Computed values

CpH* on Al-terminated Ni2Al3(10-11)
functional: r²SCAN+rVV10//rev-vdW-DF2
remark: the same calculation in rev-vdW-DF2 missed its lab check
adsorption energy (negative if bound): -2.13 eV
formation energy (against CH4(g) and H2(g)): 4.63 eV

gas-phase oxidative-addition intermediate (reactants RuH2(PF3)3 + SiH2Cl2, product RuH3(SiHCl2)(PF3)3), singlet, with both the old and the new bonds
functional: r²SCAN-D4//ωB97X-D3(BJ)
remark: not checked against measurements
enthalpy at 298 K relative to the separated reactants: -135.4 kJ/mol

AlTi2C in P63/mmc, N at a vacancy trap on the Ti sublattice, N next to 2 Al and 2 Ti, one Al atom moved from its own site to a site of Ti, including the vacancy's formation, N taken from N2 gas, removed Ti referred to the pure element
functional: r2SCAN meta-GGA
remark: not checked against measurements
solution energy (without zero-point energy): 2.91 eV
solution energy (with zero-point energy): 2.92 eV

amorphous oxide with a metal composition of In:Ga:Zn = 1:1:4, O atom (bonded to 3 In and 1 Zn; 3.25 Å from the defect) at an O vacancy with one H 3.0 Å away (charge -1; as H on metal; the missing O was bonded to 1 In and 2 Zn; the metals nearest to the vacant site are In at 1.5 Å, Zn at 1.7 Å, Zn at 2.6 Å, Ga at 3.1 Å and Zn at 3.1 Å)
functional: LAK on r²SCAN geometries
remark: such values missed their lab check; a learned potential made the glass; metals trap two of the electrons, and in HSE06 such forms are almost never as stable as charge +1
quadrupole coupling C_Q of ¹⁷O: 1.98 MHz